Calculated properties

Within r2SCAN+rVV10, a surface Rh atom (bonded to 9 Rh, and to N of the adsorbate; 0.1 Å above the adsorbate-free surface's top heavy atom) beside intact adsorbed pyrrole on pristine rhodium (111) substrate (at a coverage of 1.01/nm²) is found to have a shortest bond length Rh-Rh of 2.66 Å, a longest bond length Rh-Rh of 2.73 Å and a bond length Rh-N (to the adsorbate) of 2.12 Å.